Calculated properties

Crystal, Space group, Case, Theory, Remark, Result
gaseous Cu(nacnac)(CNMe), -, "name: (N,N'-dimethyl-2,4-pentanediiminato)(methyl isocyanide)copper", ωB97X-D3(BJ), -, zero-point energy E_ZP 6.601 eV
(111)-oriented BaF₂ surface, -, "reaction Ba* + 2 F* + NH3(g) → Ba vacancy + BaF2(NH3)(g) at a top Ba atom (originally bonded to 7 F), 1.48 nm² cell", HSE06-D3(BJ)//r2SCAN+rVV10, not checked against measurements, overall reaction energy per atom removed 5.19 eV
reaction Ni(CH2CHCH2)2* + H* → Ni(CH2CHCH2)* + CH3CHCH2* on Ni-terminated δ-Ni2Si(100) (axes b < a < c) precovered with 7.6 H per nm², -, 1.05 nm² cell, r2SCAN+rVV10//rev-vdW-DF2, "the same calculation in rev-vdW-DF2 missed its lab check on clean surfaces' barriers; the layer rearranges into a higher form than its reference, and a lower one may exist; it binds differently on the clean surface", "coverage-induced shift of the transition-state energy from its clean-surface value, both relative to the gas phase 0.51 eV"
ScF3(100) at its fivefold site, -, "reaction Sc* + 3 F* + 2 Htfac(g) → Sc vacancy + ScF(tfac)2(g) + 2 HF(g) (tfac = trifluoroacetylacetonate) at a top Sc atom (originally bonded to 5 F), 1.62 nm² cell", ωB97M-V//r2SCAN+rVV10, r2SCAN+rVV10 missed its lab check on which materials etch; includes a rearrangement of the surface; the vacancy's form may be peculiar to r2SCAN+rVV10, overall reaction energy per atom removed 4.11 eV
"hydroxylated MgO(111), with 13.1 bridging OH per nm²", -, "surface O atom (bonded to H and 3 Mg, and to Zr of the adsorbate; donating an H bond to Cl; 0.2 Å above the adsorbate-free surface's top heavy atom; one of 3 alike) beside intact adsorbed ZrCl4, coverage 1.09 per nm²", HSE06 ΔSCF on r2SCAN+rVV10 geometries, "its lab check passed, but had no case like this", binding energy E_b of the oxygen 1s level with respect to the vacuum level of the surface without adsorbates (calibrated to one measured line) 534.24 eV; O 1s binding energy shift relative to the substrate peak 2.15 eV
Ge dangling bond back-bonded to three Ge atoms near the GeO₂/Ge(001) interface, -, "0.9 Å into the Ge from interface 1, total charge 0, reaction: Ge• + HCl → Ge-Cl + H", HSE06, one path at one site in one model; an end point may not be fully relaxed; may include a change elsewhere in the stack; not checked against measurements, "energy change from the isolated neutral dangling bond and gaseous HCl to the initial state 0.65 eV; E_TS − E(DB⁰) − E(HCl, gas) 2.20 eV; energy of the final state with respect to the neutral dangling bond plus free HCl 1.88 eV; asymptotic reaction energy (separated reactants to separated products) 1.81 eV"
"gallium zinc oxide (amorphous, 1 Ga per 5 Zn)", -, "O atom (bonded to 1 Ga and 2 Zn; 3.53 Å from the defect) at an O vacancy holding one H (charge +1; as H on metal; the missing O was bonded to 2 Ga and 1 Zn; nearest metals Ga at 1.9 Å, Ga at 2.0 Å, Zn at 2.6 Å, Zn at 3.0 Å and Zn at 3.4 Å)", LAK on r2SCAN geometries, such values missed their lab check; a learned potential made the glass, oxygen-17 quadrupolar coupling C_Q 5.15 MHz
hafnium oxide (HfO₂), Pca2₁, "(Hᵢ + Ti_{Hf}) complex, charge -3, spin 1, about C1 symmetry, nucleus: Ti with 7 O at 2.18 to 2.41 Å, part of the defect and with the most spin", HSE06, "transition-metal guests' couplings missed their lab check; much of the isotropic part may be the PAW potential's error; the electron may be partly the host's own; the orbital term is left out, and may be large", ⁴⁷Ti Fermi contact term a_iso 41.8 MHz